| formula | space group | system | expt. | theory | remark | surface energy [J/m2] |
|---|---|---|---|---|---|---|
| In | I4/mmm | (110) surface, 19.5 Å film | In (I4/mmm): mean surface energy 0.63 J/m² (generally measured just below melting point) | r²SCAN | - | 0.40 |
| LaSbTe | P4/nmm | (100) surface, 4.4 Å film | - | GGA-PBEsol | - | 0.64 |
| Al2Co | No. 139 | (001)-oriented surface, film thickness 12.4 Å | - | r²SCAN | - | 1.82 |
| NbP | No. 109 | (110)-oriented surface, film thickness 5.9 Å | - | GGA-PBE | - | 2.17 |
| Ni5Pt | No. 12 | (100)-oriented surface, film thickness 12.2 Å | - | GGA-PBEsol | - | 2.46 |
| AlMo3 | No. 71 | (010)-oriented surface, film thickness 4.4 Å | - | PET-MAD-S 1.6 (machine-learned potential) | - | 2.57 |
| wurtzite HgSe | P63mc | (11-20) surface, 8.7 Å film | - | PET-MAD-S 1.6 (machine-learned potential) | - | 0.18 |
| Li3O4Sb | No. 139 | (100)-oriented surface, film thickness 8.3 Å | - | r²SCAN | - | 0.68 |
| ordered GaP0.2As0.8 | No. 160 | (11-20)-oriented surface, film thickness 4.0 Å | - | GGA-PBE | - | 0.45 |
| rhombohedral GeTe | - | (11-20)-oriented surface, film thickness 22.9 Å | - | optB86b-vdW | doubtful: it includes the strain energy of another functional's geometry | 0.46 |
| delafossite PdCoO2 | R-3m | (10-10) surface, 5.8 Å film | - | PW91 | doubtful: it includes the strain energy of another functional's geometry | 1.94 |
| InBi | P63/mmc | (10-10) surface, 14.4 Å film | - | DFT-LDA | doubtful: it includes the strain energy of another functional's geometry | 0.34 |
| B2NP | No. 160 | (11-20)-oriented surface, film thickness 7.2 Å | - | DFT-LDA | - | 0.90 |
| orthorhombic GeNi | - | (100)-oriented surface, film thickness 10.5 Å | - | GGA-PBE | doubtful: it includes the strain energy of another functional's geometry | 1.61 |
| As2MgSn | No. 160 | (11-20)-oriented surface, film thickness 4.3 Å | - | BLYP | doubtful: it includes the strain energy of another functional's geometry | 0.30 |
| ordered LiCl0.5I0.5 | No. 166 | (11-20)-oriented surface, film thickness 8.0 Å | - | PET-OMat-S (machine-learned potential) | - | 0.08 |
| ordered PdGe0.5Si0.5 | No. 31 | (100)-oriented surface, film thickness 5.2 Å | - | GGA-PBEsol | - | 1.38 |
| Al6As4PSb | No. 8 | (010)-oriented surface, film thickness 6.1 Å | - | PBEsol+D3(BJ) | doubtful: it includes the strain energy of another functional's geometry | 1.09 |
| La2Sn | No. 194 | (10-10)-oriented surface, film thickness 19.7 Å | - | optB88-vdW | doubtful: it includes the strain energy of another functional's geometry | 1.02 |
| alpha-CuInSe2 | - | (110)-oriented surface, film thickness 10.2 Å | - | GGA-PBEsol | - | 0.41 |
| CaHfPt2 | No. 38 | (010)-oriented surface, film thickness 5.1 Å | - | GGA-PBEsol | doubtful: it includes the strain energy of another functional's geometry | 1.65 |
| Pd4Se | No. 114 | (001)-oriented surface, film thickness 8.5 Å | - | PET-OMAD-S (machine-learned potential) | - | 1.29 |
| AuCuSn2 | No. 164 | (11-20)-oriented surface, film thickness 4.2 Å | - | RPBE | doubtful: it includes the strain energy of another functional's geometry | 0.66 |
| CdZnO2 | Pmc21 | (010) surface, 18.2 Å film | - | GGA-PBE | - | 0.74 |